Task: estimate the rVV10 result for Br substituting for O in alpha-SnO (P4/nmm) (1 in 16).
Answer: electronic DOS in a window of about ±0.4 eV centered on the Fermi energy 0.135 states/eV per atom

Task: estimate the r2SCAN meta-GGA result for a neutral vanadium vacancy (site 4 of 5) in V₁₁Fe (C2/m) (24-atom cell).
Answer: average nearest-neighbor outward relaxation at the defect site -0.111 Å and maximum host-atom displacement 0.116 Å